Computed values

formula & space group & system & method & remark & result & measured \\
\hline
rhombohedral Na$_2$KSb & R3m & - & WC & doubtful: it includes the strain energy of another functional's geometry & energy of formation -0.39 eV/atom & - \\
monoclinic Al$_3$InAsPSb$_2$ & Cm & - & PET-MAD-S 1.6 (machine-learned potential) & - & shear modulus (Hill average) 30.01 GPa; Young's modulus (Hill average) 76.91 GPa; highest zone-centre vibration of the computed cell 370.3 cm⁻¹; energy of mixing from InAl3As2Sb2 and InAl3P2Sb2 in the Cm structure 6.316 meV/atom; Poisson's ratio (Hill average) 0.281; Vickers hardness (empirical estimate) 4.532 GPa & - \\
rhombohedral Ga$_2$In$_2$N$_3$Sb & R3m & at 16 gigapascals & HSE12 & - & volume 15.1 Å³/atom & - \\
AgO & P42/mmc & - & GGA-PBEsol & doubtful & energy of formation -0.12 eV/atom & Ag2O2 (P21/c): formation enthalpy -5.8 kcal/mol (298 K) \\